Simulation summary

| compound | symmetry | case | theory | remark | result |
|---|---|---|---|---|---|
| C4Br4S3 | P-1, triclinic | +0.75% (010) biaxial strain | r2SCAN+D3(BJ)-ATM | - | volume 23 Å³/atom |
| Ti3Ir2PdZnIn2 | Amm2, orthorhombic | - | MACE-MPA-0 (machine-learned potential) | without LO-TO splitting | highest zone-center phonon frequency 251 cm-1 |
| Nb2Mo5 | C2/m, monoclinic | - | r2SCAN-L | - | density of states within about 0.2 eV of the Fermi level 0.525 states/eV per atom |
| Co3Au3Sn2 | Pm, monoclinic | -2% strain applied along the [010] axis | DFT (PBEsol) | - | longest distance from Co to its first shell of neighbours 3.457 Å; mean transverse strain 1.142 % |
| WB4 (tungsten tetraboride) | Immm, orthorhombic | - | hybrid DFT (HSE06) | - | computed band gap 0.0 eV |
| In2Cu3 | R-3m, rhombohedral | - | PET-OMat-S (machine-learned potential) | - | formation energy 0.2 eV/atom |
| C12H12N2Te2 | P-1, triclinic | pressure: 8 GPa | rVV10 | - | lowest optical phonon at the zone centre (negative if imaginary) 62.13 cm⁻¹ |
| LaNi2In | P63/mmc | - | SevenNet-l3i5 (machine-learned potential) | - | formation energy -0.4 eV/atom |